According to LDA, monoclinic AlInN$_4$Sc$_2$ (P2/m, No. 10) ((001) plane strained biaxially by -1.5%, remaining dimensions unchanged) has a calculated minimum vertical band gap of 1.311 eV.

According to PBEsol, trigonal Al$_2$InN$_3$ (P3m1, No. 156) (under biaxial strain of -3% in the (0001) plane) has a lattice parameter a of 3.132 angstrom, a unit-cell edge length c of 8.130 angstrom, a mass per unit volume of 5.068 g/cm³, a mean nearest-neighbour (NN) spacing of 1.907 angstrom, a minimum first-shell coordination distance d$_{min}$ of In of 2.063 angstrom and a maximum first-shell bond length around indium of 2.156 angstrom.